Simulation summary

Within r2SCAN, a Zn atom (neighbours O at 1.94 and 1.96 Å; H at 1.75 Å; nearest metal Ga at 2.56 Å; 1.34 Å from the defect) at an O vacancy holding one H (charge -1; as H on metal; the missing O was bonded to 1 Ga and 2 Zn; nearest metals Zn at 1.3 Å, Zn at 1.6 Å, Ga at 1.7 Å, In at 3.1 Å and Zn at 3.5 Å) in low-density amorphous structure of InGaZnO$_4$ at 5.24 grams per cubic centimetre (remark: such values missed their lab check; a learned potential made the glass; metals trap two of the electrons, and in HSE06 such forms are almost never as stable as charge +1) is found to have a ⁶⁷Zn NMR quadrupolar coupling parameter C_Q of 23.4 MHz and an electric field gradient asymmetry parameter of 0.26.